r2SCAN meta-GGA run on Li₃PmBi₂ in P-3m1 finished: permittivity at 633 nm (ε1) = 8.4, permittivity at 633 nm (ε2) = 15
r2SCAN meta-GGA run on Y4NbN5 in I4 finished: permittivity at 633 nm (ε1) = 1.1, permittivity at 633 nm (ε2) = 2.3
r2SCAN meta-GGA run on BaPt₂ZnSn in I-4m2 finished: permittivity at 633 nm (ε1) = -5.8, permittivity at 633 nm (ε2) = 12
r2SCAN meta-GGA run on TaRh₅Al₄ in P4/mmm finished: permittivity at 633 nm (ε1) = -2.4, permittivity at 633 nm (ε2) = 17
r2SCAN meta-GGA run on YScZn10 in Pmmm finished: permittivity at 633 nm (ε1) = 4.2, permittivity at 633 nm (ε2) = 21
r²SCAN+rVV10 run on alpha-polonium finished: permittivity at 633 nm (ε1) = -30, permittivity at 633 nm (ε2) = 1.7
r2SCAN meta-GGA run on SrCa₂Rh₆P₆ in Immm finished: permittivity at 633 nm (ε1) = 0.05, permittivity at 633 nm (ε2) = 13
r2SCAN meta-GGA run on Ti₅Si in R32 finished: permittivity at 633 nm (ε1) = 3.8, permittivity at 633 nm (ε2) = 29
r2SCAN meta-GGA run on CuInTiS₃ in Cmcm finished: permittivity at 633 nm (ε1) = 4.9, permittivity at 633 nm (ε2) = 17
r2SCAN meta-GGA run on Sr₂Zn₃Ga in Cm finished: permittivity at 633 nm (ε1) = -7.0, permittivity at 633 nm (ε2) = 24
r²SCAN+rVV10 run on La₃ZrSb₅ in P6₃/mcm finished: permittivity at 633 nm (ε1) = 6.0, permittivity at 633 nm (ε2) = 19
r2SCAN meta-GGA run on YZn₂In₂ in I4/mmm finished: permittivity at 633 nm (ε1) = 4.0, permittivity at 633 nm (ε2) = 29